Crystal & Symmetry & Case & Functional & Lowest optical phonon at the zone centre (negative if imaginary) [cm⁻¹] \\
\hline
CuBa$_2$O$_3$ & Immm, orthorhombic & biaxially strained by +1.5% in the (001) plane & r²SCAN & 86.68 \\